(001)-oriented Au2CsF7 surface [No. 15], 12.6 Å thin film | HSE06 hybrid DFT | calculated band gap 4.14 eV
ScGe (scandium monogermanide) [No. 141], (101) slab, 7.6 Å thin film | r2SCAN meta-GGA | calculated band gap 0.00 eV
Nb3Ti3Zr, (001) film, film thickness ~15 Å, plane indexed on the ordered lattice | HSE06 hybrid DFT | calculated band gap 0.00 eV
Ta3CSe3 [No. 148] | HSE06+D3(BJ) | calculated band gap 0.00 eV
MgCa5Te4S2 [No. 12] | HSE06 hybrid DFT | calculated band gap 2.54 eV
(100)-oriented B11 AuTi surface [No. 129], 8.3 Å thin film | HISS | calculated band gap 0.00 eV
MgLaNiAl, (110) film, about 8 Å thick (on the ordered crystal's own axes) | HSE06 hybrid DFT | calculated band gap 0.00 eV
Au4Ca3Ge2 [No. 12] | WC | calculated band gap 0.00 eV
(100)-oriented Al5Ag4 surface [No. 139], 12.8 Å thin film | HSE06 hybrid DFT | calculated band gap 0.00 eV
SnPbBi2O6 [No. 146] | HSE06 hybrid DFT | calculated band gap 3.24 eV
(100)-oriented Ga2Zn3Ag2 surface [No. 12], 17.3 Å thin film | r2SCAN meta-GGA | calculated band gap 0.00 eV
VWO4 [No. 113] | HISS | calculated band gap 0.00 eV
Pb4BaTe4S [No. 71] | DFT (PBEsol) | calculated band gap 0.81 eV
In2ZnPd2, (100) film, film thickness ~10 Å, plane indexed on the ordered lattice, Tl replacing the outermost In atoms | HISS+SOC | calculated band gap 0.00 eV
BiSb2GaSe6 [No. 8], sheet, 1 monolayer | HSEsol+SOC | calculated band gap 0.88 eV
Hg3Se2Te [No. 9] | mBEEF | calculated band gap 0.00 eV
(11-20)-oriented AlPdMgBa surface [No. 160], 6.7 Å thin film | HSE06 hybrid DFT | calculated band gap 0.00 eV
BiF2Cl, (001) film, film thickness ~14 Å, plane indexed on the ordered lattice, H replacing the outermost F atoms | HSE06 hybrid DFT | calculated band gap 2.76 eV
GaCd2CuSe4 [No. 31] | DFT (PBEsol) | calculated band gap 0.18 eV
(100)-oriented Bi2HgSn2 surface [No. 2], 4.4 Å thin film | HSE06 hybrid DFT | calculated band gap 0.00 eV
(11-20)-oriented ordered Ga0.5Al1.5NP surface [No. 156], 5.2 Å thin film | r2SCAN meta-GGA | calculated band gap 1.67 eV
CdNa2SiSe4 [No. 121] | HSE06 hybrid DFT | calculated band gap 2.78 eV
NiRu [No. 156] | HISS | calculated band gap 0.00 eV
Mg2Cd2S3Se [Cm], (010) surface, 8.2 Å film | sX-LDA | calculated band gap 2.87 eV
V3Mo4 [I4/mmm], (100) surface, 4.6 Å film | HSE06 hybrid DFT | calculated band gap 0.00 eV
CaMgIn [P-62m], (10-10) surface, 20.7 Å film | HSE06 hybrid DFT | calculated band gap 0.00 eV
Ga5N3As2 [No. 5] | MS-PBEl | calculated band gap 0.52 eV
Bi2Ca2TeSe3Br2 [No. 8] | r2SCAN meta-GGA | calculated band gap 1.85 eV
(101)-oriented RuV8 surface [No. 139], 8.4 Å thin film | DFT (PBEsol) | calculated band gap 0.00 eV
(010)-oriented Bi2SnAu2 surface [No. 11], 4.3 Å thin film | DFT (PBEsol) | calculated band gap 0.00 eV
(10-10)-oriented D019 Fe3Ge surface, 13.1 Å thin film | DFT (PBEsol) | calculated band gap 0.00 eV
B5N4As [I-4m2] | DFT (PBEsol) | calculated band gap 0.00 eV